DFT results

We ran r2SCAN on r2SCAN+rVV10 geometries on a surface Mo atom (bonded to H and 10 Mo, and to C of the adsorbate; level with the adsorbate-free surface's top heavy atom) beside reacted thiophene (rearranged) on adsorbate-free Mo(110) (θ = 0.89 nm⁻²) (remark: other products may be lower) and found that its Bader charge of Mo (ground state) is 0.16 e and its Bader charge of Mo (with the core hole, counting its charge) is -0.28 e.